Formula; System; Theory; Remark; Result
initially unpassivated, dimerized silicon (100) in the buckled p(2×2) structure, after adsorbing 13.5 chlorine atoms per nm²; reaction 1/2 Cl2(g) → Cl(surface), surface area of 1.18 nm² per cell; rev-vdW-DF2//r2SCAN+rVV10; "r2SCAN+rVV10 missed its lab check on metals; a rebuilt layer, which a real surface needn't reach"; "avg. reaction energy, zero to current coverage -2.03 eV; average reaction energy from 10.2 per nm² to this coverage -1.58 eV"
initially bare Cu(111), after adsorbing 6.1 N per nm²; reaction N(g) → N(surface), 0.66 nm² cell; r2SCAN+rVV10; "this method missed its lab check; a rebuilt layer, which a real surface needn't reach"; avg. reaction energy, zero to current coverage -3.78 eV